First-principles data

r2SCAN, against HSE06's band edges run on Bi3NbO7 [C2221], interstitial Ni finished: defect's donor level, below the conduction-band bottom = 0.78 eV, defect's deepest level, from the nearer band edge = 1.23 eV
PBEsol run on lead diselenide [I4/mcm, #140] finished: bulk modulus = 54 GPa
PBEsol run on Nb2GaC MAX phase [P63/mmc], (10-10) surface finished: surface energy = 2.22 J/m2
HSE06 with spin-orbit coupling run on ordered GeTe0.5Se0.5 [Pm, #6] finished: band gap with spin-orbit coupling in HSE06 = 0.09 eV, spin splitting at the valence edge in HSE06 = 173 meV, spin splitting at the conduction edge in HSE06 = 7 meV, linear coefficient of the conduction edge's spin splitting in HSE06 = 0.55 eV Å, share of Rashba's pattern in the conduction edge's spins in HSE06 = 88 %, share of the conduction edge's spins on one axis in HSE06 = 82 %
PBEsol run on ZrY4Si3 [P-31m, #162] finished: density = 4.87 g/cm³, energy above competing phases = 28 meV/atom, states at Fermi level = 0.67 per eV per atom
r2SCAN run on Sc23BiBa24O60 [Pm, #6] finished: computed band gap = 2.85 eV
r2SCANh run on Ti7Pb25O40 [P1, #1], spin-paired calculation finished: computed band gap = 2.60 eV
r2SCAN+rVV10 run on ordered Mg0.5Cd0.5Te [P-4m2, #115], lithium interstitial (remark: may include the filling of a band) finished: binding energy of one added Li atom = -0.31 eV, voltage for one added Li atom = -0.31 V